Relaxed structures from a DFT study of HCHO adsorbed on Mo(110) precovered with 10.7 F per nm²

They can include metastable forms and reference structures, such as a clean host or a free molecule. Learned potentials proposed many of the starting structures, and made any amorphous part.

A slab (CF12H2Mo64O), relaxed in rev-vdW-DF2 with the first 32 atoms held:
80
Lattice="10.9074 0 0 -3.6358 10.2836 0 0 0 22.5" pbc="T T F"
Mo 0 0 6
Mo 2.727 0 6
Mo 5.454 0 6
Mo 8.181 0 6
Mo -0.909 2.571 6
Mo 1.818 2.571 6
Mo 4.545 2.571 6
Mo 7.272 2.571 6
Mo -1.818 5.142 6
Mo 0.909 5.142 6
Mo 3.636 5.142 6
Mo 6.363 5.142 6
Mo -2.727 7.713 6
Mo 0 7.713 6
Mo 2.727 7.713 6
Mo 5.454 7.713 6
Mo 0.909 1.285 8.226
Mo 3.636 1.285 8.226
Mo 6.363 1.285 8.226
Mo 9.089 1.285 8.226
Mo 0 3.856 8.226
Mo 2.727 3.856 8.226
Mo 5.454 3.856 8.226
Mo 8.181 3.856 8.226
Mo -0.909 6.427 8.226
Mo 1.818 6.427 8.226
Mo 4.545 6.427 8.226
Mo 7.272 6.427 8.226
Mo -1.818 8.998 8.226
Mo 0.909 8.998 8.226
Mo 3.636 8.998 8.226
Mo 6.363 8.998 8.226
Mo -0.901 2.559 10.419
Mo 4.544 2.57 10.434
Mo 3.65 5.132 10.417
Mo -2.713 7.701 10.419
Mo 2.708 7.703 10.434
Mo 1.811 10.274 10.448
Mo 1.812 2.539 10.467
Mo 7.279 2.564 10.475
Mo 0.9 5.148 10.478
Mo 6.379 5.138 10.489
Mo 9.097 5.111 10.459
Mo 5.473 7.697 10.468
Mo -0.882 10.279 10.535
Mo 4.559 10.272 10.483
Mo 7.276 10.258 10.48
Mo 0.012 7.7 10.554
Mo 2.783 3.9 12.525
Mo 9.16 1.247 12.621
Mo 6.38 1.339 12.575
Mo 0.915 1.413 12.632
Mo -0.955 6.44 12.625
Mo 7.35 6.36 12.638
Mo 4.471 6.497 12.591
Mo 3.634 9.055 12.6
Mo 8.373 3.719 12.668
Mo -0.025 3.801 12.698
Mo 5.427 3.805 12.69
Mo 2.002 6.403 12.74
Mo 6.578 8.805 12.674
Mo -1.875 8.941 12.663
Mo 3.811 1.305 12.775
Mo 1.141 9.052 12.785
F 2.065 0.341 14.03
F 7.589 0.416 14.044
F 5.694 5.541 14.028
F 10.179 0.124 14.118
F 6.752 2.958 14.107
O 3.912 3.159 14.144
F 0.226 5.449 14.074
F 4.855 8.135 14.07
F 8.269 5.272 14.213
F -0.905 7.93 14.181
F 0.496 2.606 14.344
F 1.716 7.681 14.349
F 4.528 0.088 14.382
C 2.999 4.097 14.709
H 3.526 4.906 15.228
H 2.211 3.606 15.288

A slab (CF12H2Mo64O), relaxed in rev-vdW-DF2 with the first 32 atoms held:
80
Lattice="10.9074 0 0 -3.6358 10.2836 0 0 0 22.5" pbc="T T F"
Mo 0 0 6
Mo 2.727 0 6
Mo 5.454 0 6
Mo 8.181 0 6
Mo -0.909 2.571 6
Mo 1.818 2.571 6
Mo 4.545 2.571 6
Mo 7.272 2.571 6
Mo -1.818 5.142 6
Mo 0.909 5.142 6
Mo 3.636 5.142 6
Mo 6.363 5.142 6
Mo -2.727 7.713 6
Mo 0 7.713 6
Mo 2.727 7.713 6
Mo 5.454 7.713 6
Mo 0.909 1.285 8.226
Mo 3.636 1.285 8.226
Mo 6.363 1.285 8.226
Mo 9.089 1.285 8.226
Mo 0 3.856 8.226
Mo 2.727 3.856 8.226
Mo 5.454 3.856 8.226
Mo 8.181 3.856 8.226
Mo -0.909 6.427 8.226
Mo 1.818 6.427 8.226
Mo 4.545 6.427 8.226
Mo 7.272 6.427 8.226
Mo -1.818 8.998 8.226
Mo 0.909 8.998 8.226
Mo 3.636 8.998 8.226
Mo 6.363 8.998 8.226
Mo -0.893 2.542 10.425
Mo 4.523 2.566 10.427
Mo 3.627 5.147 10.422
Mo -2.718 7.701 10.401
Mo 2.711 7.714 10.416
Mo 1.808 10.282 10.431
Mo 4.532 10.274 10.45
Mo 7.281 10.252 10.438
Mo 1.839 2.576 10.533
Mo 7.276 2.551 10.474
Mo 0.926 5.144 10.531
Mo 6.373 5.135 10.488
Mo 9.094 5.109 10.45
Mo 5.459 7.699 10.456
Mo 2.735 0.004 10.553
Mo 0.009 7.701 10.558
Mo 9.194 1.253 12.625
Mo 6.35 1.383 12.583
Mo 5.421 3.909 12.575
Mo 7.361 6.337 12.642
Mo -0.988 6.488 12.629
Mo 4.482 6.546 12.571
Mo 6.521 8.849 12.572
Mo 3.647 9.09 12.594
Mo -0.095 3.8 12.7
Mo 8.363 3.752 12.669
Mo 2.907 3.869 12.729
Mo -1.944 8.942 12.719
Mo 1.137 9.027 12.736
Mo 0.78 1.27 12.75
Mo 3.788 1.307 12.761
Mo 2.001 6.444 12.764
F 7.594 0.462 14.049
F 5.665 5.583 14.017
F 2.02 0.232 14.103
F 6.597 2.983 14.068
F 0.056 5.399 14.075
F 4.927 8.24 14.064
F 8.181 5.18 14.239
F 4.503 0.054 14.329
O 0.563 2.646 14.347
F 3.328 2.569 14.338
F 2.551 5.116 14.337
F 1.528 7.703 14.338
F -1.151 7.832 14.269
C -0.358 1.621 14.63
H 9.548 2.009 14.907
H 0.026 0.914 15.378

A slab (CF12H2Mo64O), relaxed in rev-vdW-DF2 with the first 32 atoms held:
80
Lattice="10.9074 0 0 -3.6358 10.2836 0 0 0 22.5" pbc="T T F"
Mo 0 0 6
Mo 2.727 0 6
Mo 5.454 0 6
Mo 8.181 0 6
Mo -0.909 2.571 6
Mo 1.818 2.571 6
Mo 4.545 2.571 6
Mo 7.272 2.571 6
Mo -1.818 5.142 6
Mo 0.909 5.142 6
Mo 3.636 5.142 6
Mo 6.363 5.142 6
Mo -2.727 7.713 6
Mo 0 7.713 6
Mo 2.727 7.713 6
Mo 5.454 7.713 6
Mo 0.909 1.285 8.226
Mo 3.636 1.285 8.226
Mo 6.363 1.285 8.226
Mo 9.089 1.285 8.226
Mo 0 3.856 8.226
Mo 2.727 3.856 8.226
Mo 5.454 3.856 8.226
Mo 8.181 3.856 8.226
Mo -0.909 6.427 8.226
Mo 1.818 6.427 8.226
Mo 4.545 6.427 8.226
Mo 7.272 6.427 8.226
Mo -1.818 8.998 8.226
Mo 0.909 8.998 8.226
Mo 3.636 8.998 8.226
Mo 6.363 8.998 8.226
Mo 0.006 0.001 10.441
Mo 8.22 0.015 10.426
Mo -0.898 2.567 10.42
Mo 4.535 2.563 10.439
Mo 0.916 5.114 10.448
Mo 3.647 5.125 10.44
Mo 9.068 5.124 10.45
Mo 8.168 7.707 10.445
Mo 1.841 2.554 10.487
Mo 7.267 2.559 10.484
Mo 6.361 5.13 10.54
Mo 0.01 7.688 10.505
Mo 2.721 7.709 10.461
Mo 5.486 7.686 10.474
Mo -0.878 10.269 10.515
Mo 1.831 10.268 10.475
Mo 0.887 1.303 12.639
Mo 6.362 1.278 12.582
Mo 9.154 1.268 12.594
Mo 2.785 3.79 12.612
Mo 5.38 3.785 12.625
Mo -0.031 3.865 12.614
Mo 1.936 6.299 12.645
Mo -0.943 6.455 12.595
Mo 4.445 6.519 12.636
Mo -1.755 8.998 12.577
Mo 3.82 9.014 12.589
Mo 8.383 3.809 12.693
Mo 6.479 8.935 12.683
Mo 3.811 1.233 12.781
Mo 7.398 6.503 12.769
Mo 1.102 8.945 12.797
F 6.733 2.964 14.033
F 5.639 5.467 14.013
F 2.122 0.355 14.05
F 10.298 0.373 14.138
F 7.614 0.465 14.075
F 1.124 2.941 14.103
F 0.221 5.483 14.065
F -0.625 8.058 14.08
F 3.782 2.87 14.258
F 8.208 5.203 14.273
O 1.961 7.622 14.261
F 4.669 0.093 14.361
C 3.383 7.697 14.42
F 6.957 7.796 14.386
H 3.648 8.637 14.954
H 3.74 6.883 15.079

A slab (CF12H2Mo64O), relaxed in rev-vdW-DF2 with the first 32 atoms held:
80
Lattice="10.9074 0 0 -3.6358 10.2836 0 0 0 22.5" pbc="T T F"
Mo 0 0 6
Mo 2.727 0 6
Mo 5.454 0 6
Mo 8.181 0 6
Mo -0.909 2.571 6
Mo 1.818 2.571 6
Mo 4.545 2.571 6
Mo 7.272 2.571 6
Mo -1.818 5.142 6
Mo 0.909 5.142 6
Mo 3.636 5.142 6
Mo 6.363 5.142 6
Mo -2.727 7.713 6
Mo 0 7.713 6
Mo 2.727 7.713 6
Mo 5.454 7.713 6
Mo 0.909 1.285 8.226
Mo 3.636 1.285 8.226
Mo 6.363 1.285 8.226
Mo 9.089 1.285 8.226
Mo 0 3.856 8.226
Mo 2.727 3.856 8.226
Mo 5.454 3.856 8.226
Mo 8.181 3.856 8.226
Mo -0.909 6.427 8.226
Mo 1.818 6.427 8.226
Mo 4.545 6.427 8.226
Mo 7.272 6.427 8.226
Mo -1.818 8.998 8.226
Mo 0.909 8.998 8.226
Mo 3.636 8.998 8.226
Mo 6.363 8.998 8.226
Mo -0.914 2.592 10.436
Mo 1.813 2.594 10.435
Mo 4.541 2.584 10.428
Mo 7.254 2.567 10.401
Mo 0.015 7.737 10.379
Mo 0.016 0.003 10.535
Mo 2.74 0.008 10.493
Mo -1.802 5.122 10.455
Mo 0.933 5.123 10.507
Mo 3.67 5.12 10.521
Mo 6.382 5.122 10.515
Mo -2.704 7.733 10.461
Mo 2.727 7.707 10.451
Mo 5.472 7.72 10.461
Mo 1.842 10.263 10.498
Mo 4.572 10.252 10.511
Mo 1.759 6.485 12.53
Mo 0.857 1.334 12.593
Mo 3.57 1.309 12.582
Mo 6.285 1.3 12.579
Mo 9.035 1.305 12.602
Mo 7.314 6.386 12.626
Mo -0.902 6.479 12.565
Mo 4.567 6.463 12.599
Mo 8.247 3.694 12.707
Mo 0.023 3.843 12.706
Mo -1.698 8.828 12.705
Mo 0.975 8.901 12.652
Mo 2.75 3.709 12.777
Mo 5.509 3.687 12.772
Mo 6.454 8.814 12.819
Mo 3.799 8.86 12.786
F 2.166 0.51 14.038
F 4.847 0.48 14.028
F 3.054 5.736 13.997
F 7.586 0.591 14.062
F 10.346 0.571 14.05
F 5.84 5.715 14.089
F 6.933 3.402 14.329
F 4.165 3.456 14.349
F 1.366 3.654 14.342
O -1.395 4.254 14.265
C -1.961 5.572 14.328
F 2.307 8.456 14.251
F -2.969 8.617 14.355
F 5.14 8.613 14.416
H -1.147 6.293 14.675
H 8.175 5.626 15.113

A slab (CF12H2Mo64O), relaxed in rev-vdW-DF2 with the first 32 atoms held:
80
Lattice="10.9074 0 0 -3.6358 10.2836 0 0 0 22.5" pbc="T T F"
Mo 0 0 6
Mo 2.727 0 6
Mo 5.454 0 6
Mo 8.181 0 6
Mo -0.909 2.571 6
Mo 1.818 2.571 6
Mo 4.545 2.571 6
Mo 7.272 2.571 6
Mo -1.818 5.142 6
Mo 0.909 5.142 6
Mo 3.636 5.142 6
Mo 6.363 5.142 6
Mo -2.727 7.713 6
Mo 0 7.713 6
Mo 2.727 7.713 6
Mo 5.454 7.713 6
Mo 0.909 1.285 8.226
Mo 3.636 1.285 8.226
Mo 6.363 1.285 8.226
Mo 9.089 1.285 8.226
Mo 0 3.856 8.226
Mo 2.727 3.856 8.226
Mo 5.454 3.856 8.226
Mo 8.181 3.856 8.226
Mo -0.909 6.427 8.226
Mo 1.818 6.427 8.226
Mo 4.545 6.427 8.226
Mo 7.272 6.427 8.226
Mo -1.818 8.998 8.226
Mo 0.909 8.998 8.226
Mo 3.636 8.998 8.226
Mo 6.363 8.998 8.226
Mo 1.83 2.575 10.432
Mo 4.543 2.586 10.447
Mo 7.285 2.589 10.438
Mo 10.004 2.551 10.386
Mo 0.931 5.146 10.425
Mo -2.713 7.722 10.445
Mo 0.001 7.727 10.437
Mo 2.714 7.744 10.402
Mo 5.449 7.721 10.439
Mo 3.652 5.115 10.485
Mo 6.393 5.128 10.506
Mo -1.815 5.151 10.468
Mo -3.619 10.264 10.545
Mo 1.829 10.276 10.546
Mo 4.564 10.267 10.536
Mo -0.892 10.279 10.557
Mo 0.04 3.772 12.507
Mo 4.484 6.496 12.484
Mo 6.303 1.336 12.618
Mo 3.572 1.351 12.631
Mo -0.916 6.338 12.611
Mo 1.75 6.397 12.567
Mo 7.253 6.461 12.602
Mo 0.9 1.381 12.68
Mo 9.049 1.389 12.659
Mo 8.265 3.704 12.695
Mo 2.801 3.901 12.714
Mo 5.496 3.735 12.763
Mo -1.772 8.816 12.754
Mo 0.944 8.793 12.779
Mo 3.66 8.791 12.793
Mo 6.446 8.834 12.771
F 5.742 5.758 13.998
F 7.646 0.691 14.08
F 4.919 0.773 14.112
F 10.367 0.792 14.147
F 8.524 5.684 14.096
F 2.212 0.993 14.226
F 6.975 3.513 14.312
F 4.13 3.641 14.339
C 0.495 5.183 14.278
O 1.91 5.202 14.268
F 5.108 8.68 14.341
F 2.339 8.728 14.376
F -3.067 8.752 14.364
F -0.396 8.809 14.352
H 0.13 4.112 14.527
H 0.091 5.795 15.105

A slab (F12Mo64), relaxed in rev-vdW-DF2 with the first 32 atoms held:
76
Lattice="10.9074 0 0 -3.6358 10.2836 0 0 0 22.5" pbc="T T F"
Mo 0 0 6
Mo 2.727 0 6
Mo 5.454 0 6
Mo 8.181 0 6
Mo -0.909 2.571 6
Mo 1.818 2.571 6
Mo 4.545 2.571 6
Mo 7.272 2.571 6
Mo -1.818 5.142 6
Mo 0.909 5.142 6
Mo 3.636 5.142 6
Mo 6.363 5.142 6
Mo -2.727 7.713 6
Mo 0 7.713 6
Mo 2.727 7.713 6
Mo 5.454 7.713 6
Mo 0.909 1.285 8.226
Mo 3.636 1.285 8.226
Mo 6.363 1.285 8.226
Mo 9.089 1.285 8.226
Mo 0 3.856 8.226
Mo 2.727 3.856 8.226
Mo 5.454 3.856 8.226
Mo 8.181 3.856 8.226
Mo -0.909 6.427 8.226
Mo 1.818 6.427 8.226
Mo 4.545 6.427 8.226
Mo 7.272 6.427 8.226
Mo -1.818 8.998 8.226
Mo 0.909 8.998 8.226
Mo 3.636 8.998 8.226
Mo 6.363 8.998 8.226
Mo -0.892 2.579 10.413
Mo 1.835 2.576 10.42
Mo 4.558 2.575 10.436
Mo 7.293 2.587 10.445
Mo 0.918 5.142 10.422
Mo -2.726 7.73 10.436
Mo -0.005 7.728 10.44
Mo 2.705 7.726 10.413
Mo 5.439 7.721 10.428
Mo 3.665 5.11 10.457
Mo 6.389 5.124 10.506
Mo -1.822 5.156 10.464
Mo 1.837 10.27 10.542
Mo 4.568 10.266 10.539
Mo -3.626 10.271 10.559
Mo -0.894 10.279 10.562
Mo 0.101 3.81 12.534
Mo 1.763 6.374 12.519
Mo 4.451 6.468 12.507
Mo 3.604 1.328 12.605
Mo 6.322 1.33 12.613
Mo 2.757 3.894 12.605
Mo -0.92 6.363 12.57
Mo 7.214 6.477 12.6
Mo 0.904 1.426 12.702
Mo 9.07 1.409 12.684
Mo 5.495 3.731 12.747
Mo 8.311 3.731 12.71
Mo -1.786 8.826 12.757
Mo 0.912 8.799 12.808
Mo 3.659 8.758 12.799
Mo 6.428 8.816 12.769
F 5.713 5.708 14.006
F 4.933 0.651 14.07
F 7.655 0.757 14.106
F 8.527 5.679 14.061
F 10.395 0.886 14.185
F 2.248 1.017 14.21
F 6.966 3.478 14.294
F 4.009 3.599 14.273
F 5.101 8.739 14.348
F 2.327 8.621 14.375
F -3.084 8.824 14.357
F -0.428 8.81 14.37
